First-principles data

With r²SCAN+rVV10, we obtain for Ba2Pt3AuSb4 (P-4m2) a unscreened plasma energy of free electrons of 4.08 eV, a least unscreened plasma energy over polarisations of 2.58 eV, a lowest plasmon of 12.37 eV, a plasmonic quality −ε1/ε2 at 633 nm of 0.13, a sunlight absorbed by an opaque piece of 44 % and a daylight through a 10 nm film of 36 %.
Calculations on Nb3PSe3 (P63/m) with r²SCAN yield a unscreened plasma energy of free electrons of 2.02 eV, a least unscreened plasma energy over polarisations of 1.63 eV, a lowest plasmon of 20.44 eV, a sunlight absorbed by an opaque piece of 54 %, a daylight through a 10 nm film of 37 % and a width of hyperbolic range of 0.00 eV.
Calculations on Pd6Ag5Au (Cmmm) with r²SCAN yield a unscreened plasma energy of free electrons of 6.16 eV, a least unscreened plasma energy over polarisations of 5.85 eV, a plasmonic quality −ε1/ε2 at 633 nm of 0.44, a sunlight absorbed by an opaque piece of 35 %, a daylight through a 10 nm film of 32 % and a width of hyperbolic range of 0.00 eV.
With r²SCAN, we obtain for Al4Au2La3 (C2/m) a unscreened plasma energy of free electrons of 3.00 eV, a least unscreened plasma energy over polarisations of 2.06 eV, a lowest plasmon of 12.28 eV, a plasmonic quality −ε1/ε2 at 633 nm of 0.13, a sunlight absorbed by an opaque piece of 42 % and a daylight through a 10 nm film of 28 %.
Calculations on RhLaCN (P4/nmm) with r²SCAN yield a unscreened plasma energy of free electrons of 4.29 eV, a lowest plasmon of 13.54 eV, a sunlight absorbed by an opaque piece of 57 %, a daylight through a 10 nm film of 43 %, a width of hyperbolic range of 0.00 eV and a mean interband ε2 from 800 to 2500 nm of 11.
Calculations on Zr2Hf2C3 (C2/m) with r²SCAN yield a unscreened plasma energy of free electrons of 3.71 eV, a least unscreened plasma energy over polarisations of 2.73 eV, a lowest plasmon of 16.63 eV, a sunlight absorbed by an opaque piece of 53 %, a daylight through a 10 nm film of 34 % and a width of hyperbolic range of 0.00 eV.
With r²SCAN, we obtain for WNi4Ru (F-43m) a unscreened plasma energy of free electrons of 3.04 eV, a lowest plasmon of 9.51 eV, a plasmonic quality −ε1/ε2 at 633 nm of 0.21, a sunlight absorbed by an opaque piece of 32 %, a daylight through a 10 nm film of 12 % and a mean interband ε2 from 800 to 2500 nm of 74.
With r²SCAN, we obtain for NbPd6Cu (P4/mmm) a unscreened plasma energy of free electrons of 3.98 eV, a lowest plasmon of 8.85 eV, a sunlight absorbed by an opaque piece of 36 %, a daylight through a 10 nm film of 10 %, a width of hyperbolic range of 0.00 eV and a mean interband ε2 from 800 to 2500 nm of 39.